DFT results

When an I atom (bonded to 3 Rh of the surface) of reacted HI (split into I (on Rh) and H (on Rh)) on clean (111) surface of rhodium (adsorption density 1.01 nm⁻²) is calculated with RPBE ΔSCF on r²SCAN+rVV10 geometries (remark: its lab check passed, but had no case like this; other products may be lower), the I 3d5/2 BE (vs. EF, one-point calibration to experiment) is 619.79 eV. We ran HSE06 ΔSCF on r²SCAN+rVV10 geometries on an I atom (in I3Ti; bonded to Ti, and to 2 Hf of the surface) of reacted TiI4 (split into I3Ti (on Hf and O) and I (on Hf)) on clean m-HfO2(-111) (adsorption density 0.76 nm⁻²) (remark: its lab check passed, but had no case like this; other products may be lower) and found that its I 3d5/2 BE (vs. E_vac of the adsorbate-free surface, one-point calibration to experiment) is 624.84 eV.